Simulation summary

the aqueous cleavage of the Si-Cl bond of Si(SiH3)3-Cl (a cluster model of silicon after a halogen's etch) by acid hydrolysis with H3O⁺ (1 further explicit water, etchant at 1 mol/L, direct path with no adduct) was studied in DLPNO-CCSD(T)/CBS//B3LYP-D4 plus ωB97M-V/SMD solvation (remark: this method missed its lab check; no saddle was found, so a constrained structure stands in for it; with so few waters the separated reactants lie too high, so the etchant seems too reactive), where its Gibbs energy at 25 °C of the activated complex (forming Si···O, breaking Si···Cl) minus that of the isolated reactants equals 123.1 kJ mol⁻¹.
Within LC-ωPBE-D3(BJ)/SMD//B3LYP-D4, the W-O bond-breaking step in wet etching of WO3 (modeled by the WO2(OH)-OWO2OH cluster) by liquid water (hydrolysis in pure H₂O, 2 explicit waters in addition to the reactants) (remark: this method missed its lab check; in ωB97M-V/SMD it lies below a neighboring minimum, so is no barrier from that side; includes the metal's uptake of water; the metal may hold too few waters; forms with a further bridge, which can be much lower, were left out) is found to have a Gibbs free energy of activation for W–O bond cleavage at 25 °C relative to the separated reactants of -5.3 kJ mol⁻¹.
the aqueous WO2(OH)-OWO2OH + OH⁻ reaction (W–O cleavage, WO3 cluster model) (2 more waters included explicitly, 1 mol dm⁻³ etchant, proceeds by hydrolysis) was studied in LC-ωPBE-D3(BJ)/SMD//B3LYP-D4 (remark: this method missed its lab check; in ωB97M-V/SMD it lies below a neighboring minimum, so is no barrier from that side; includes the metal's uptake of water; the metal may hold too few waters; forms with a further bridge, which can be much lower, were left out), where its Gibbs free energy of activation for W–O bond cleavage at 25 °C relative to the separated reactants equals -97.7 kJ mol⁻¹.
Within ωB97M-V/SMD//B3LYP-D4, H2O2-mediated oxidation of the SiGe model compound Ge(GeH3)(SiH3)2–H at the Ge–H bond in water (oxidation by a one-step mechanism, 1 mol dm⁻³ etchant, 3 explicit water molecules added) (remark: this method missed its lab check; probably too high, as this functional overestimates saddles with a long O-O bond) is found to have a ΔG‡ relative to separated reactants for Ge-O bond formation, H-O bond formation, Ge-H bond breaking, O-O bond breaking and H transfer, 25 °C of 159.6 kJ mol⁻¹.
Within ωB97M-V/SMD//B3LYP-D4, the aqueous TiF3-OTi(OH)3 + OH⁻ reaction (Ti–O cleavage, TiO2 cluster model) (3 more waters included explicitly, 1 mol dm⁻³ etchant, proceeds by hydrolysis) (remark: this method missed its lab check; no saddle was found, so a constrained structure stands in for it; includes the metal's uptake of water; the metal may hold too few waters; forms with a further bridge, which can be much lower, were left out) is found to have a Gibbs free energy of activation for Ti–O bond cleavage at 25 °C relative to the separated reactants of -64.6 kJ mol⁻¹.
Within LC-ωPBE-D3(BJ)/SMD//B3LYP-D4, the Zr–N hydrolysis step in wet etching of surface-oxidized zirconium nitride by pure water (ZrF3-NHZr(OH)3 cluster) (hydrolysis in pure H₂O, 3 explicit waters in addition to the reactants) (remark: this method missed its lab check; includes the metal's uptake of water; the metal may hold too few waters; forms with a further bridge, which can be much lower, were left out) is found to have a Gibbs free energy of activation for Zr–N bond cleavage at 25 °C relative to the separated reactants of -116.7 kJ mol⁻¹.
the wet-etch step in which OH⁻(aq) cleaves the Zn-O bond of Zn(OH)(H2O)2-OSn(OH)3 (a cluster standing in for IGZO, ITO or another oxide of In, Ga, Zn or Sn) (3 more waters included explicitly, 1 mol dm⁻³ etchant, proceeds by hydrolysis) was studied in r2SCAN-D4/SMD//B3LYP-D4 (remark: this method missed its lab check; includes the metal's uptake of water; the metal may hold too few waters; forms with a further bridge, which can be much lower, were left out), where its Gibbs energy of the transition state relative to the separated reactants (Zn-O forms and Zn-O breaks, 25 °C) equals -93.2 kJ/mol and its ΔG(separated reactants → product complex) at 25 °C equals -117.3 kJ mol⁻¹.
Within r2SCAN-D4/SMD//B3LYP-D4, H2O2-mediated oxidation of the SiGeSn model compound Si(SiH3)(SnH3)(OH)–H at the Si–H bond in water (oxidation by a one-step mechanism, 1 mol dm⁻³ etchant, 3 explicit water molecules added) (remark: this method missed its lab check) is found to have a ΔG_TS vs. isolated reactants (Si–O + H–O formation, Si–H + O–O scission, T = 25 °C) of 96.0 kJ mol⁻¹.
the aqueous oxidation of the Si-H bond of SiH-H on an edge of a ten-atom cage cut from silicon and capped with H, as on a (100) face (a cluster model of silicon) by H2SO5 (3 more explicit waters, c(etchant) = 1 mol/L, etchant preassembled, oxidation in one step) was studied in ωB97M-V/SMD//B3LYP-D4 (remark: this method missed its lab check; probably too high, as this functional overestimates saddles with a long O-O bond), where its ΔG‡ relative to separated reactants for Si-O bond formation, H-O bond formation, Si-H bond breaking, O-O bond breaking and H transfer, 25 °C equals 139.8 kJ mol⁻¹.